At the r2SCAN+rVV10 level, Rb₂Pt₃S₄ (rubidium platinum sulfide) [No. 69] shows an E_coh (SOC) of 4.21 eV per atom.
According to r2SCAN meta-GGA, the Mg-Zr-Pt compound Mg₂ZrPt [No. 216] has an E_coh (SOC) of 4.15 eV per atom.
At the r2SCAN meta-GGA level, LaTaON₂ [No. 14] shows an E_coh (SOC) of 6.99 eV per atom.
At the r2SCAN+rVV10 level, KTaH2Cl8 [P-1] shows an E_coh (SOC) of 3.41 eV per atom.
At the r2SCAN meta-GGA level, Na₂PtF₆ (sodium platinum fluoride) [No. 150] shows an E_coh (SOC) of 3.72 eV per atom.
According to r2SCAN meta-GGA, K₂Hf₃OF₁₂ [No. 166] has an E_coh (SOC) of 5.75 eV per atom.
At the r2SCAN+rVV10 level, K2TaCl4F2 [C2/m] shows an E_coh (SOC) of 4.28 eV per atom.
At the r2SCAN+rVV10 level, C20H12FeN8Pt [P-1] shows an E_coh (SOC) of 5.42 eV per atom.